Simulation summary

1. ordered Mg0.5Cd0.25Zn0.25O (space group I-42m, No. 121): evGW0 from r2SCAN minimum vertical QP gap in eigenvalue-only self-consistent GW with fixed W (evGW0) 3.96 eV
2. calcium indium niobium oxide (Ca10InNb5O24) (space group P1, No. 1): hybrid DFT (HSE06) mean atomic volume 12.7 Å3/atom
3. osmium germanide (Os2Ge3) (space group P-4c2, No. 116): DFT (r2SCAN) formation enthalpy -0.04 eV per atom
4. ScAg4 intermetallic (space group I4/m, No. 87): DFT (r2SCAN) formation enthalpy -0.19 eV per atom
5. InSn2Te3 (space group P-3m1), (10-10) surface: r2SCAN+rVV10 electron work function 4.24 eV
6. copper gallium telluride (Cu2GaTe3) (space group Cc, No. 9): Boltzmann equation in r2SCAN (remark: without scattering by electrons; metallic, and in good metals electrons carry most of the heat; the lattice part leaves out scattering by electrons, so may be too high) κph anisotropy ratio (max/min, 300 K, r2SCAN-BTE) 1.08, r2SCAN phonon thermal conductivity κph in the direction of poorest heat conduction at room temperature 13.46 W/m·K, mean κ_lat at room temperature obtained by solving the phonon Boltzmann equation with r2SCAN force constants 13.82 W/m·K
7. magnesium zinc manganese oxide (Mg6ZnMnO8) (space group P4/mmm, No. 123): r2SCAN+U net spin moment 0.00 Bohr magnetons per atom
8. ordered Mg0.2Hg0.8Se (space group I-4m2, No. 119): hybrid DFT (HSE06) calculated Eg 0.41 eV